DFT results

## RuZr$_5$ (C2/m)
r²SCAN+SOC results
remark: doubtful: it includes the strain energy of another functional's geometry
ΔH$_f$: -0.2 eV/atom